Simulation summary

When the reaction Br* + H* → HBr(g) (recombinative desorption) at the two atoms of one dimer (Si-Br and Si-H) on otherwise Cl-covered Si(001)-2×1 (2.36 nm² cell) is calculated with transition-state theory on r2SCAN+rVV10 (remark: this method missed its lab check on barriers; the products lie above the transition state; the saddle may be that of another motion), the common logarithm of the barrier-crossing rate coefficient in s⁻¹ at 400 °C is -5.4, the common logarithm of the barrier-crossing rate coefficient in s⁻¹ at 600 °C is -0.9, the common logarithm of the barrier-crossing rate coefficient in s⁻¹ at 800 °C is 1.9 and the common logarithm of the barrier-crossing rate coefficient in s⁻¹ at 1000 °C is 3.8.